Calculated properties

rhombohedral F3Fe [R-3c, rhombohedral], temperature: 300, grain: 20 / Boltzmann equation in r2SCAN / mean width of the phonons, as a share of their frequency, at 300 K by the Boltzmann equation in r2SCAN 2.98 % / share of the lattice thermal conductivity that is tunnelling between modes at 300 K by the Boltzmann equation in r2SCAN 8.61 %
FeRu2Ta3 [Cmmm, orthorhombic] / r2SCAN, with independent particles / film's extinction coefficient k at 248 nm 2.96 / film's refractive index n at 248 nm 2.54
CoInSc2 [P4/mmm, tetragonal], wavelength: 633, thickness: 10 / PBEsol, for the best-conducting or the mean polarisation (remark: above a zero of ε1 at 1.51 eV that is too damped to count) / energy of the lowest plasmon for the best-conducting or the mean polarisation 12.58 eV
double perovskite La2MgO6Sn / HSE06 / lattice thermal conductivity along a at 300 K by the Boltzmann equation in HSE06 4.76 W/(m K) / lattice thermal conductivity along b at 300 K by the Boltzmann equation in HSE06 4.01 W/(m K) / lattice thermal conductivity along c at 300 K by the Boltzmann equation in HSE06 4.58 W/(m K) / free path beyond which half of the heat is carried at 300 K by the Boltzmann equation in HSE06 58.9 nm / mean lattice thermal conductivity with one isotope of each element at 300 K by the Boltzmann equation in HSE06 4.51 W/(m K) / share of the heat-carrying phonons' scattering that is by four-phonon collisions at 300 K by the Boltzmann equation in HSE06 5.6 %
layered Li2O7Ti3(100) / r²SCAN / surface energy 0.76 J/m²
Cd2O5U [C2/c, monoclinic] / r²SCAN / density 7.70 g/cm³ / energy above competing phases 22 meV/atom / cohesive energy 5.01 eV/atom
AlHf2NZr(011) [Cmcm, orthorhombic] / r²SCAN / work function 3.72 eV
Be4Ru(130) [Cmcm, orthorhombic] / PBEsol / work function 4.80 eV
O3SnZr [R-3, rhombohedral] / r2SCAN+rVV10 / magnetic moment 0.00 μB per atom
ZrSnSe4 [P-3m1], temperature: 900, bands: hse06, carriers: electrons, doping: 19 / AMSET without the carriers' screening of phonons (r2SCAN's bands fitted to HSE06's, with spin-orbit coupling) / mobility of electrons at 900 K by AMSET 11 cm²/(V s) / mobility of electrons at 900 K by AMSET along the second-best axis 15 cm²/(V s) / share of polar phonons in the pure crystal's scattering of electrons at 900 K 97 % / rate at which polar phonons scatter electrons in the pure crystal at 900 K 309.6 per ps / mobility with 10¹⁹ electrons per cm³ at 900 K by AMSET 11 cm²/(V s) / conductivity with 10¹⁹ electrons per cm³ at 900 K by AMSET 17 S/cm
Cs4P2Se9(11-2) [C2/c, monoclinic] / r2SCAN+rVV10 (remark: may be polar) / surface energy 0.28 J/m²
CdCu2S2SiTe2 [Fmm2, orthorhombic] / r²SCAN / lattice thermal conductivity along a at 300 K by the Boltzmann equation in r2SCAN 2.72 W/(m K) / lattice thermal conductivity along b at 300 K by the Boltzmann equation in r2SCAN 2.46 W/(m K) / lattice thermal conductivity along c at 300 K by the Boltzmann equation in r2SCAN 2.00 W/(m K) / free path beyond which half of the heat is carried at 300 K by the Boltzmann equation in r2SCAN 68.9 nm / mean lattice thermal conductivity with one isotope of each element at 300 K by the Boltzmann equation in r2SCAN 2.42 W/(m K) / share of the heat-carrying phonons' scattering that is by four-phonon collisions at 300 K by the Boltzmann equation in r2SCAN 15.6 %
rock salt CHf [Fm-3m, cubic] / r2SCAN, harmonic / top of the phonon spectrum by r2SCAN 706 cm⁻¹ / lowest phonon among the waves that double the cell (negative if imaginary) by r2SCAN 131 cm⁻¹ / ratio of the lowest phonon gap's upper edge to its lower by r2SCAN (1 if there is no gap) 1.72
Al3CuEr3Si2 [P-62m, hexagonal] / r²SCAN / shear modulus 67 GPa / Young's modulus 163 GPa
AgInS2 [Pna21, orthorhombic] / an optimally tuned hybrid (PBE-based) / tuned share of exact exchange at short range 26.5 % / spread of the Wannier function that it's tuned on 2.15 Å²
Ga3NiZr2 [Cm, monoclinic] / r²SCAN / spin polarisation of the current, negative for the minority spin 0.00 % / lowest plasma frequency of any direction 2.92 eV / highest plasma frequency of any direction 3.86 eV / resistivity times mean free path 18.3 10⁻¹⁶ Ω m² / resistivity times mean free path, along the best axis 13.6 10⁻¹⁶ Ω m² / resistivity times mean free path, along the worst axis 22.5 10⁻¹⁶ Ω m²